Relaxed structures from a DFT study of Ni on Ga's site at the Ga core of the Frank partial of vacancy type in GaAs (F-43m)

They can include metastable forms and reference structures, such as a clean host or a free molecule. Learned potentials proposed many of the starting structures, and made any amorphous part.

The defect in the dipole's cell (As308Ga307Ni, net moment 1 μB), relaxed in r2SCAN:
616
Lattice="21.3215 -21.2769 -1.8854 20.0624 21.2769 1.9412 0 0 16.0337" pbc="T T T"
Ga 29.486 -1.701 -0.085
As 23.967 -11.868 0.048
Ga 26.284 -11.029 0.025
As 26.286 -8.569 0.028
Ga 28.528 -7.593 -0.001
As 33.061 -7.437 0.022
Ga 7.866 -6.644 0.043
Ga 35.272 -6.257 0.049
As 28.514 -5.181 0.017
Ga 24.007 -4.535 0.049
As 7.916 -4.173 0.031
Ga 30.566 -3.849 0.039
As 35.279 -3.733 0.046
Ga 10.28 -3.618 -0.032
Ga 3.355 -2.959 0.03
As 24.08 -2.104 0.043
As 3.499 -0.473 0.042
As 37.713 -0.356 0.048
As 19.106 -18.343 0.09
Ga 21.492 -17.579 0.093
As 21.582 -15.115 0.071
Ga 23.938 -14.333 0.058
Ga 16.944 -14.103 0.077
As 17 -11.637 0.07
Ga 19.345 -10.947 0.065
Ga 12.431 -10.405 0.077
As 19.377 -8.497 0.063
As 12.447 -7.949 0.089
Ga 21.698 -7.749 0.054
Ga 14.816 -7.388 0.058
As 21.707 -5.306 0.053
As 14.851 -4.957 0.06
Ga 17.198 -4.325 0.064
Ga 37.638 -2.853 0.053
As 17.262 -1.907 0.082
Ga 19.584 -1.173 0.053
Ga 26.332 -1.221 0.107
Ga 12.706 -0.594 0.094
Ga 14.956 2.12 0.215
As 12.601 1.739 0.869
Ga 9.47 7.58 1.783
As 7.358 6.191 1.936
As 14.091 7.662 1.924
As 9.53 10.04 1.871
As 16.307 11.027 1.949
Ga 11.681 11.35 1.907
Ga 27.457 -14.283 2.032
As 27.471 -11.779 2.036
Ga 29.682 -10.609 2.008
As 29.756 -8.144 2.023
Ga 25.148 -7.763 2.04
Ga 31.892 -6.772 2.036
As 25.151 -5.314 2.045
Ga 27.409 -4.384 2.03
As 31.893 -4.262 2.039
As 4.507 -3.839 2.032
Ga 6.896 -3.168 2.034
Ga 34.062 -2.933 2.047
As 7.175 -0.653 2.023
As 34.072 -0.309 2.041
Ga 4.814 0.318 2.021
Ga 31.874 0.978 2.025
As 22.987 1.178 2.048
Ga 25.295 1.951 2.046
As 4.968 2.821 2.01
As 32.156 3.465 2.019
Ga 7.375 3.611 2.017
Ga 34.539 4.026 2.023
As 25.304 4.356 2.026
As 18.539 4.522 2.042
Ga 27.651 4.917 2.016
Ga 20.828 5.3 2.024
As 34.65 6.514 2.012
As 27.728 7.352 2.003
As 20.847 7.739 1.991
Ga 30.105 7.858 2.007
Ga 23.164 8.465 1.99
Ga 16.339 8.585 1.962
As 30.126 10.317 1.999
As 23.191 10.911 1.978
Ga 25.529 11.596 1.987
Ga 18.614 11.864 1.964
As 25.564 14.046 1.977
As 18.638 14.32 1.955
Ga 20.979 15.098 1.966
As 21.047 17.559 1.958
As 22.679 -18.407 2.102
Ga 17.936 -17.492 2.094
As 25.117 -15.144 2.065
As 18.061 -15.013 2.08
Ga 20.422 -14.277 2.077
As 20.477 -11.813 2.067
As 13.546 -11.339 2.07
Ga 22.813 -11.042 2.056
Ga 15.897 -10.718 2.073
As 22.839 -8.585 2.053
As 15.921 -8.267 2.074
As 8.96 -7.57 2.054
Ga 18.267 -7.622 2.067
Ga 11.31 -6.964 2.063
As 18.293 -5.186 2.071
As 11.326 -4.48 2.069
Ga 20.606 -4.454 2.059
Ga 13.735 -4.113 2.066
As 20.679 -2.018 2.064
As 27.737 -1.957 2.05
As 13.713 -1.717 2.073
Ga 22.981 -1.249 2.053
Ga 16.092 -1.074 2.074
Ga 38.953 0.453 2.051
As 16.258 1.318 2.092
Ga 18.525 2.092 2.06
Ga 13.993 5.267 2.127
As 11.568 4.753 2.537
As 12.745 1.502 3.386
As 10.846 6.894 3.661
Ga 12.894 8.289 3.904
As 12.886 10.724 3.921
As 15.146 14.252 3.942
As 17.504 17.597 3.947
As 19.971 20.874 3.948
Ga 26.273 -11.036 4.044
As 26.281 -8.577 4.046
As 12.447 -7.939 4.045
Ga 28.513 -7.579 4.026
As 33.07 -7.456 4.042
As 28.508 -5.184 4.036
Ga 24.008 -4.544 4.048
Ga 30.56 -3.866 4.041
As 35.285 -3.735 4.05
Ga 3.355 -2.962 4.028
Ga 29.534 -1.694 4.016
Ga 26.365 -1.248 4.046
As 3.503 -0.477 4
Ga 1.164 0.396 3.996
As 30.539 0.494 4.039
Ga 35.361 0.513 4.037
As 26.4 1.135 4.05
Ga 15.042 2.114 4.028
As 8.554 2.617 4.045
As 35.617 3.045 4.032
Ga 3.748 3.654 3.995
As 28.737 4.107 4.041
As 21.914 4.451 4.038
Ga 31.125 4.468 4.037
Ga 24.219 5.191 4.044
Ga 17.434 5.346 4.046
As 31.211 6.929 4.017
Ga 33.574 7.477 4.019
As 24.274 7.618 4.001
As 17.44 7.779 3.987
Ga 26.615 8.269 3.986
Ga 19.737 8.583 3.998
As 26.644 10.704 3.985
As 19.75 11.031 3.975
Ga 29.018 11.247 3.999
Ga 15.13 11.775 3.952
Ga 22.079 11.784 3.983
As 22.123 14.243 3.972
Ga 24.475 14.963 3.982
Ga 17.466 15.128 3.956
Ga 19.873 18.396 3.957
As 19.106 -18.345 4.102
Ga 21.493 -17.583 4.107
As 21.579 -15.119 4.085
Ga 23.935 -14.34 4.074
Ga 16.942 -14.109 4.082
As 23.96 -11.875 4.063
As 16.999 -11.644 4.075
Ga 19.344 -10.951 4.072
Ga 12.436 -10.394 4.059
As 19.377 -8.501 4.069
Ga 21.7 -7.755 4.059
Ga 14.811 -7.371 4.084
Ga 7.859 -6.64 4.059
Ga 35.276 -6.26 4.057
As 21.708 -5.311 4.061
As 14.837 -4.934 4.094
Ga 17.187 -4.324 4.076
As 7.902 -4.166 4.063
Ga 37.641 -2.851 4.063
As 24.095 -2.112 4.053
As 17.24 -1.905 4.068
Ga 19.55 -1.165 4.056
Ga 12.715 -0.785 4.135
As 37.712 -0.355 4.054
Ga 8.25 0.113 4.148
As 19.56 1.265 4.093
Ga 21.86 2.017 4.051
As 15.17 4.508 4.088
Ga 10.271 -3.642 4.176
Ga 11.028 3.097 4.251
As 10.357 -1.223 4.816
Ga 28.615 1.817 4.801
Ga 9.554 7.34 5.786
As 9.591 9.893 5.831
As 7.345 6.155 5.9
As 13.991 7.533 5.938
Ga 11.682 11.323 5.925
Ga 27.491 -14.304 6.048
As 27.486 -11.796 6.038
Ga 29.711 -10.654 5.961
As 29.768 -8.174 6.009
Ga 25.145 -7.759 6.05
Ga 31.889 -6.77 6.042
As 25.151 -5.31 6.05
Ga 27.408 -4.377 6.04
As 31.89 -4.255 6.047
As 4.47 -3.853 6.042
As 27.758 -1.953 6.026
Ga 22.957 -1.26 6.049
As 34.13 -0.339 6.05
Ga 4.667 0.339 6.03
Ga 31.93 0.856 6.046
Ga 25.223 1.911 6.036
As 4.951 2.823 5.999
As 32.153 3.4 6.031
Ga 7.375 3.604 6.017
Ga 34.524 4.016 6.035
As 25.344 4.337 6.028
Ga 27.675 5.052 6.022
Ga 20.81 5.289 6.044
As 34.647 6.505 6.026
As 27.712 7.45 6.01
As 20.858 7.731 6
Ga 30.108 7.878 6.014
Ga 16.25 8.517 5.98
Ga 23.173 8.465 6.01
As 30.132 10.331 6.006
As 23.192 10.909 5.993
As 16.281 10.981 5.962
Ga 25.534 11.579 5.996
Ga 18.592 11.842 5.975
As 25.563 14.033 5.99
As 18.627 14.304 5.963
Ga 20.971 15.09 5.972
As 21.044 17.554 5.962
As 22.691 -18.406 6.114
Ga 17.933 -17.492 6.102
As 25.135 -15.145 6.075
As 18.057 -15.012 6.09
Ga 20.417 -14.276 6.086
As 20.475 -11.813 6.077
As 13.535 -11.32 6.077
Ga 22.809 -11.04 6.067
Ga 15.895 -10.731 6.079
As 22.837 -8.583 6.064
As 15.922 -8.287 6.076
As 8.973 -7.579 6.061
Ga 18.265 -7.628 6.074
Ga 11.358 -7.095 6.077
As 18.288 -5.193 6.077
As 11.411 -4.666 6.084
Ga 20.601 -4.461 6.065
Ga 13.747 -4.011 6.102
Ga 6.837 -3.169 6.064
Ga 34.077 -2.948 6.055
As 20.651 -2.027 6.066
As 13.86 -1.567 6.146
Ga 16.211 -1.031 6.095
As 6.926 -0.637 6.083
Ga 38.96 0.45 6.06
As 22.944 1.166 6.051
As 16.058 1.371 6.136
Ga 18.391 2.108 6.084
As 18.509 4.534 6.072
Ga 13.897 5.083 6.073
As 12.107 3.44 6.386
As 10.384 -1.188 7.343
Ga 28.621 1.811 7.274
As 10.701 6.875 7.843
Ga 12.828 8.212 7.936
As 12.869 10.675 7.937
Ga 26.284 -11.031 8.047
Ga 28.529 -7.595 8.03
As 28.514 -5.184 8.041
Ga 24.006 -4.537 8.048
As 7.916 -4.174 8.049
Ga 30.564 -3.851 8.049
Ga 10.279 -3.619 7.985
Ga 3.355 -2.958 8.047
Ga 26.329 -1.223 7.951
Ga 8.335 0.209 7.963
Ga 1.162 0.397 8.035
As 30.532 0.471 8.043
As 26.401 1.153 8.032
As 8.585 2.826 8.045
As 35.616 3.041 8.039
Ga 3.768 3.655 8.005
As 28.739 4.111 8.008
As 21.923 4.443 8.043
Ga 31.127 4.472 8.017
Ga 24.235 5.153 8.033
As 31.21 6.931 8.017
Ga 33.569 7.49 8.023
As 24.276 7.593 8.021
As 17.447 7.779 7.982
Ga 26.609 8.263 8.03
Ga 19.742 8.581 7.993
As 26.638 10.697 8.011
As 19.749 11.028 7.981
Ga 29.01 11.24 8.01
Ga 15.11 11.76 7.957
Ga 22.075 11.785 7.991
As 15.14 14.246 7.953
As 22.113 14.24 7.981
Ga 24.461 14.953 7.987
Ga 17.463 15.126 7.964
As 17.505 17.598 7.957
Ga 19.879 18.399 7.965
As 19.996 20.878 7.956
As 19.106 -18.344 8.108
Ga 21.492 -17.579 8.11
As 21.582 -15.115 8.089
Ga 23.938 -14.333 8.077
Ga 16.943 -14.103 8.094
As 23.967 -11.869 8.067
As 16.998 -11.638 8.087
Ga 19.344 -10.948 8.081
Ga 12.428 -10.409 8.094
As 26.286 -8.571 8.052
As 19.376 -8.498 8.078
As 12.445 -7.953 8.106
Ga 21.697 -7.75 8.067
Ga 14.814 -7.391 8.076
As 33.061 -7.437 8.058
Ga 7.866 -6.645 8.06
Ga 35.272 -6.257 8.07
As 21.706 -5.307 8.069
As 14.85 -4.959 8.079
Ga 17.197 -4.326 8.086
As 35.279 -3.732 8.071
Ga 37.638 -2.852 8.074
As 24.078 -2.106 8.052
As 17.261 -1.908 8.113
Ga 19.582 -1.173 8.099
Ga 12.706 -0.595 8.114
As 3.499 -0.472 8.059
As 37.711 -0.356 8.067
Ga 35.358 0.51 8.065
As 19.573 1.257 8.057
Ga 21.871 2.01 8.061
As 15.11 4.524 8.118
Ga 17.388 5.349 8.081
Ga 29.475 -1.702 8.176
Ga 14.956 2.12 8.235
Ga 10.727 4.366 8.159
As 12.601 1.737 8.888
Ga 9.469 7.58 9.804
As 14.091 7.661 9.941
As 9.53 10.04 9.896
Ga 11.681 11.349 9.932
Ga 29.682 -10.605 10.034
Ga 27.389 -4.363 10.042
As 4.507 -3.838 10.049
As 27.636 -1.889 9.993
As 7.174 -0.653 10.04
Ga 4.814 0.318 10.037
As 4.968 2.821 10.027
As 32.155 3.466 10.037
Ga 7.375 3.611 10.034
Ga 34.539 4.025 10.041
Ga 27.647 4.913 10.028
Ga 20.827 5.298 10.045
As 7.358 6.191 9.955
As 34.648 6.512 10.029
As 27.721 7.348 10.018
As 20.846 7.738 10.01
Ga 30.101 7.851 10.023
Ga 23.163 8.465 10.014
Ga 16.338 8.586 9.98
As 30.122 10.311 10.016
As 23.19 10.911 9.999
As 16.307 11.027 9.967
Ga 25.528 11.596 10.005
Ga 18.613 11.865 9.981
As 25.563 14.045 9.994
As 18.638 14.32 9.972
Ga 20.978 15.1 9.983
As 21.047 17.561 9.976
As 22.68 -18.407 10.119
Ga 17.937 -17.492 10.111
As 25.117 -15.143 10.083
As 18.062 -15.011 10.097
Ga 20.422 -14.275 10.095
Ga 27.457 -14.282 10.052
As 20.478 -11.81 10.084
As 27.471 -11.777 10.057
As 13.541 -11.346 10.088
Ga 22.813 -11.038 10.073
Ga 15.896 -10.72 10.09
As 22.838 -8.578 10.069
As 15.922 -8.268 10.091
As 29.753 -8.139 10.053
Ga 25.142 -7.752 10.058
As 8.959 -7.573 10.072
Ga 18.271 -7.62 10.085
Ga 11.309 -6.967 10.081
Ga 31.88 -6.753 10.065
As 25.14 -5.295 10.058
As 18.301 -5.183 10.089
As 11.326 -4.482 10.086
Ga 20.617 -4.445 10.081
As 31.865 -4.239 10.076
Ga 13.735 -4.114 10.084
Ga 6.895 -3.168 10.051
Ga 34.046 -2.93 10.066
As 20.729 -2.013 10.091
As 13.712 -1.719 10.093
Ga 23.061 -1.265 10.125
Ga 16.091 -1.075 10.1
As 34.061 -0.305 10.059
Ga 38.952 0.453 10.069
Ga 31.858 0.985 10.053
As 22.996 1.166 10.062
As 16.259 1.317 10.11
Ga 25.328 1.863 10.099
Ga 18.527 2.091 10.082
As 25.316 4.296 10.058
As 18.538 4.522 10.061
Ga 13.993 5.267 10.144
As 11.568 4.752 10.553
As 12.745 1.501 11.403
As 10.847 6.891 11.678
Ga 12.895 8.287 11.922
As 12.889 10.721 11.941
Ga 28.499 -7.551 12.044
Ga 3.355 -2.962 12.045
Ga 29.326 -1.643 12.035
As 3.503 -0.477 12.017
Ga 1.164 0.396 12.013
Ga 15.043 2.114 12.045
As 35.618 3.044 12.049
Ga 3.748 3.654 12.012
As 28.715 4.083 12.048
As 31.198 6.915 12.035
Ga 33.567 7.467 12.036
As 24.277 7.6 12.017
As 17.439 7.779 12.003
Ga 26.613 8.263 12.003
Ga 19.736 8.583 12.014
As 26.642 10.699 12.003
As 19.749 11.031 11.992
Ga 29.016 11.243 12.016
Ga 15.131 11.776 11.969
Ga 22.077 11.788 12
As 22.122 14.247 11.989
As 15.148 14.252 11.961
Ga 24.474 14.964 12
Ga 17.467 15.129 11.973
As 17.504 17.598 11.966
Ga 19.873 18.397 11.974
As 19.971 20.875 11.965
As 19.107 -18.344 12.118
Ga 21.494 -17.582 12.123
As 21.58 -15.118 12.101
Ga 23.935 -14.337 12.091
Ga 16.945 -14.103 12.098
As 23.959 -11.871 12.079
As 17.006 -11.635 12.092
Ga 26.271 -11.028 12.061
Ga 19.353 -10.936 12.088
Ga 12.434 -10.398 12.077
As 26.275 -8.565 12.063
As 19.395 -8.481 12.086
As 12.448 -7.942 12.061
Ga 21.722 -7.722 12.076
As 33.07 -7.452 12.059
Ga 14.813 -7.372 12.101
Ga 7.859 -6.641 12.076
Ga 35.274 -6.256 12.074
As 21.752 -5.265 12.077
As 28.492 -5.148 12.053
As 14.841 -4.934 12.11
Ga 24.055 -4.432 12.064
Ga 17.193 -4.323 12.093
As 7.901 -4.167 12.08
Ga 30.506 -3.757 12.057
As 35.279 -3.732 12.066
Ga 37.637 -2.851 12.08
As 24.371 -1.978 12.067
As 17.257 -1.905 12.084
Ni 26.651 -1.362 12.062
Ga 19.576 -1.171 12.074
As 37.71 -0.355 12.07
As 30.53 0.476 12.061
Ga 35.357 0.512 12.053
As 26.431 0.933 12.082
As 19.569 1.261 12.109
Ga 21.873 2.009 12.067
As 8.554 2.616 12.062
As 21.917 4.444 12.054
Ga 31.113 4.448 12.053
As 15.169 4.508 12.104
Ga 24.229 5.164 12.058
Ga 17.432 5.346 12.063
Ga 10.27 -3.643 12.193
Ga 12.711 -0.785 12.151
Ga 8.248 0.112 12.164
Ga 11.028 3.096 12.267
As 10.354 -1.224 12.831
Ga 28.61 1.782 12.817
Ga 9.555 7.337 13.803
As 9.595 9.889 13.849
As 7.346 6.153 13.917
Ga 11.681 11.325 13.942
Ga 29.711 -10.649 13.971
As 29.766 -8.167 14.015
Ga 31.879 -6.749 14.045
As 31.865 -4.234 14.043
Ga 23.043 -1.274 14.008
Ga 4.667 0.339 14.047
Ga 25.245 1.832 14.029
As 4.952 2.822 14.016
As 32.155 3.402 14.046
Ga 7.375 3.603 14.034
Ga 34.526 4.019 14.05
As 25.355 4.287 14.029
Ga 27.672 5.036 14.035
As 34.65 6.508 14.043
As 27.709 7.438 14.026
As 13.993 7.53 13.955
As 20.858 7.729 14.015
Ga 30.105 7.87 14.033
Ga 16.25 8.518 13.997
Ga 23.173 8.466 14.018
As 30.129 10.326 14.024
As 23.191 10.91 14.005
As 16.283 10.981 13.979
Ga 25.534 11.577 14.013
Ga 18.593 11.842 13.991
As 25.563 14.032 14.006
As 18.628 14.304 13.98
Ga 20.971 15.092 13.989
As 21.045 17.555 13.979
As 22.691 -18.406 14.131
Ga 17.934 -17.49 14.118
As 25.135 -15.144 14.091
As 18.059 -15.009 14.106
Ga 20.418 -14.274 14.102
Ga 27.492 -14.303 14.063
As 20.476 -11.808 14.094
As 27.486 -11.793 14.051
As 13.537 -11.317 14.094
Ga 22.809 -11.035 14.082
Ga 15.898 -10.728 14.096
As 22.837 -8.574 14.081
As 15.927 -8.283 14.092
Ga 25.14 -7.744 14.065
As 8.973 -7.579 14.077
Ga 18.272 -7.622 14.091
Ga 11.358 -7.095 14.093
As 25.141 -5.288 14.069
As 18.299 -5.188 14.092
As 11.412 -4.666 14.1
Ga 20.614 -4.45 14.077
Ga 27.388 -4.35 14.06
Ga 13.747 -4.011 14.117
As 4.471 -3.853 14.058
Ga 6.837 -3.169 14.081
Ga 34.062 -2.948 14.069
As 20.706 -2.02 14.072
As 27.665 -1.877 14.119
Ga 16.211 -1.032 14.103
As 6.925 -0.638 14.1
As 34.127 -0.337 14.067
Ga 38.961 0.451 14.076
Ga 31.927 0.859 14.055
As 22.947 1.156 14.071
Ga 18.393 2.107 14.094
As 18.509 4.533 14.086
Ga 13.897 5.081 14.09
Ga 20.811 5.287 14.057
As 13.86 -1.567 14.158
As 16.059 1.371 14.15
As 12.107 3.438 14.402
Ga 28.617 1.809 15.297
As 10.385 -1.188 15.358
As 10.703 6.87 15.859
Ga 8.335 0.208 15.98
Ga 3.768 3.655 16.021
As 28.739 4.111 16.025
Ga 31.127 4.471 16.033
Ga 24.235 5.156 16.02
As 31.212 6.931 16.035
Ga 33.571 7.492 16.041
As 24.276 7.594 16.022
As 17.447 7.779 15.998
Ga 12.829 8.21 15.952
Ga 26.611 8.259 16.047
Ga 19.742 8.581 16.008
As 12.872 10.673 15.95
As 26.639 10.695 16.027
As 19.75 11.028 15.997
Ga 29.011 11.24 16.027
Ga 15.111 11.761 15.973
Ga 22.076 11.784 16.005
As 15.141 14.246 15.968
As 22.113 14.24 15.996
Ga 24.461 14.953 16.004
Ga 17.463 15.126 15.98
As 17.506 17.598 15.972
Ga 19.879 18.399 15.982
As 19.996 20.878 15.973
Ga 1.162 0.397 16.052
As 30.536 0.476 16.055
Ga 35.362 0.511 16.077
As 26.398 1.155 16.066
As 19.571 1.257 16.069
Ga 21.869 2.01 16.071
As 8.585 2.825 16.062
As 35.617 3.042 16.055
As 21.924 4.443 16.055
As 15.111 4.524 16.134
Ga 17.388 5.349 16.095
Ga 10.729 4.362 16.177
